Computed values

Task: estimate the MS-B86bl result for FePd3B4 (space group Pmm2) (spins up-up-down).
Answer: magnetic moment per atom 0.07 Bohr magnetons per atom

Q: What does WC give for KReF6 (space group Fm-3m) (+3% uniaxial strain along [110])?
A: The magnetic moment per atom is 0.25 Bohr magnetons per atom.

Q: What does r²SCAN give for Fe2AuCo2NiGa2 (space group P-4m2) (remark: doubtful: it relaxed to a cell whose proportions differ from the given one's by over 8%)?
A: The magnetic moment per atom is 1.21 Bohr magnetons per atom.

Task: estimate the HSEsol result for RuPtAgAl (space group F-43m).
Answer: magnetic moment per atom 0.49 Bohr magnetons per atom

Task: estimate the LDA result for Mo2CrNiN (space group P4/mmm) (on the lattice of Mo2CrPtN).
Answer: magnetic moment per atom 0.07 Bohr magnetons per atom

Task: estimate the HSEsol result for Eu2MgH6 (space group P-3m1).
Answer: magnetic moment per atom 1.56 Bohr magnetons per atom

Task: estimate the LDA result for CrNiF6 (space group R-3) (-1% biaxial strain in the (0001) plane).
Answer: magnetic moment per atom 0.00 Bohr magnetons per atom

Q: What does r²SCAN give for BaVCoP2 (space group I-4m2) (at 6 GPa)?
A: The magnetic moment per atom is 0.42 Bohr magnetons per atom.

Task: estimate the TASK result for MoInF6 (space group Fm-3m).
Answer: magnetic moment per atom 0.38 Bohr magnetons per atom

Q: What does HSE06 give for Zr2MnIn (space group P4/mmm) (at 7.5 GPa)?
A: The magnetic moment per atom is 0.60 Bohr magnetons per atom.

Task: estimate the HSEsol result for CuCr2S4 (space group P2/m).
Answer: magnetic moment per atom 0.72 Bohr magnetons per atom
Experimentally, CuCr2S4 (spinel, Fd-3m) has a saturation moment per atom of 0.657 μB (4.5 K).

Q: What does PBEsol+SOC give for NiPt2 (space group Cmmm)?
A: The magnetic moment per atom is 0.31 Bohr magnetons per atom.